Calculated properties

Formula & System & Theory & Remark & Calculated band gap (counting any defect levels) [eV] \\
\hline
La,Si-codoped polar orthorhombic (Pca2_1) HfO₂ with La on 6.25% and Si on 3.12% of the cation sites and compensating vacancies on 1.56% of the O sites & stress-free, Hf₂₉La₂SiO₆₃ SQS supercell, one configuration & PBEsol & not checked against measurements; a more distorted form of the stress-free polar phase is lower & 3.95 \\